r²SCAN with independent particles and HSE06's gap predicts that calcium tin oxide (Ca2SnO4) in Pbam (gap: HSE06, wavelength: 589, thickness: 500) has a high-frequency dielectric constant ε∞ in the independent-particle approximation of 3.48.
r²SCAN+rVV10 with independent particles and HSE06's gap gives CuP4S3I in P-1 a high-frequency dielectric constant ε∞ in the independent-particle approximation of 6.09, a reciprocal dispersive power of 10.0, a variation of the optical absorption onset with polarisation of 0.13 eV, a maximum theoretical power conversion efficiency (PCE) of a solar absorber layer 500 nm thick of 5.4 % and an absorption coefficient at 589 nm of 0.00 per μm.
r²SCAN+rVV10 with independent particles and HSE06's gap gives indium tin iodide (In2SnI4) in Cmmm a high-frequency dielectric constant ε∞ in the independent-particle approximation of 6.52, a variation of the optical absorption onset with polarisation of 0.50 eV, a maximum theoretical power conversion efficiency (PCE) of a solar absorber layer 30 nm thick of 4.3 % and an absorption coefficient at 589 nm of 1.63 per μm.
r²SCAN with independent particles and HSE06's gap gives cesium yttrium cadmium selenide (CsYCdSe3) in Cmcm a high-frequency dielectric constant ε∞ in the independent-particle approximation of 5.19, a reciprocal dispersive power of 11.4, a variation of the optical absorption onset with polarisation of 0.08 eV, a maximum theoretical power conversion efficiency (PCE) of a solar absorber layer 500 nm thick of 2.9 % and an absorption coefficient at 589 nm of 0.00 per μm.
r²SCAN with independent particles and HSE06's gap gives Al2K2Sb2O7 in P-3m1 a high-frequency dielectric constant ε∞ in the independent-particle approximation of 3.10, a reciprocal dispersive power of 25.4, a variation of the optical absorption onset with polarisation of 0.39 eV and an absorption coefficient at 589 nm of 0.00 per μm.
r²SCAN with independent particles and HSE06's gap gives Zn6Ge3Se5S7 in Cm a high-frequency dielectric constant ε∞ in the independent-particle approximation of 5.91, a reciprocal dispersive power of 12.7, a variation of the optical absorption onset with polarisation of 0.05 eV, a maximum theoretical power conversion efficiency (PCE) of a solar absorber layer 500 nm thick of 3.0 % and an absorption coefficient at 589 nm of 0.00 per μm.
r²SCAN+rVV10 with independent particles and HSE06's gap gives Al2GaAsSe3 in Pmm2 a high-frequency dielectric constant ε∞ in the independent-particle approximation of 6.59, a variation of the optical absorption onset with polarisation of 0.63 eV, a maximum theoretical power conversion efficiency (PCE) of a solar absorber layer 500 nm thick of 9.7 % and an absorption coefficient at 589 nm of 0.00 per μm.
r²SCAN+rVV10 with independent particles and HSE06's gap predicts that Na2ZnS2 in Ibam has a high-frequency dielectric constant ε∞ in the independent-particle approximation of 4.18, a reciprocal dispersive power of 18.9, a variation of the optical absorption onset with polarisation of 0.13 eV, a maximum theoretical power conversion efficiency (PCE) of a solar absorber layer 500 nm thick of 0.6 % and an absorption coefficient at 589 nm of 0.00 per μm.
r²SCAN+rVV10 with independent particles and HSE06's gap gives NbBrCl3 in C2/m a high-frequency dielectric constant ε∞ in the independent-particle approximation of 5.18, a maximum theoretical power conversion efficiency (PCE) of a solar absorber layer 500 nm thick of 11.1 % and an absorption coefficient at 589 nm of 0.74 per μm.
r²SCAN with independent particles and rev-vdW-DF2's gap gives alpha-ZrNI in Pmmn a high-frequency dielectric constant ε∞ in the independent-particle approximation of 6.82 and a variation of the optical absorption onset with polarisation of 1.46 eV.
r²SCAN with independent particles and r²SCAN's gap predicts that ilmenite-type TiSnO3 in R-3 has a high-frequency dielectric constant ε∞ in the independent-particle approximation of 5.54 and a variation of the optical absorption onset with polarisation of 0.50 eV.
r²SCAN with independent particles and HSE06's gap gives Ti2HfO3N2 in Cmcm a high-frequency dielectric constant ε∞ in the independent-particle approximation of 6.11, a reciprocal dispersive power of 12.0, a variation of the optical absorption onset with polarisation of 0.22 eV, a maximum theoretical power conversion efficiency (PCE) of a solar absorber layer 500 nm thick of 2.1 % and an absorption coefficient at 589 nm of 0.00 per μm.
r²SCAN with independent particles and r²SCAN's gap gives cubic K2SiH6 in Fm-3m a high-frequency dielectric constant ε∞ in the independent-particle approximation of 2.98 and a variation of the optical absorption onset with polarisation of 0.00 eV.
an independent-particle absorption spectrum (r²SCAN+rVV10, shifted to HSE06's gap) predicts that Pd2TeI2 in I41/amd has a high-frequency dielectric constant ε∞ in the independent-particle approximation of 7.58, a variation of the optical absorption onset with polarisation of 0.16 eV and a calculated blueshift of the optical absorption onset from the electronic band gap of 0.24 eV.
r²SCAN+rVV10 with independent particles and HSE06's gap gives LiNaSi2C4 in P3m1 a high-frequency dielectric constant ε∞ in the independent-particle approximation of 5.18, a variation of the optical absorption onset with polarisation of 1.49 eV, a maximum theoretical power conversion efficiency (PCE) of a solar absorber layer 500 nm thick of 17.6 % and an absorption coefficient at 589 nm of 0.00 per μm.
r²SCAN+rVV10 with independent particles and HSE06's gap predicts that PtSc6Br10 in P-1 has a high-frequency dielectric constant ε∞ in the independent-particle approximation of 6.99, a variation of the optical absorption onset with polarisation of 0.02 eV, a maximum theoretical power conversion efficiency (PCE) of a solar absorber layer 30 nm thick of 18.5 % and an absorption coefficient at 589 nm of 21.12 per μm.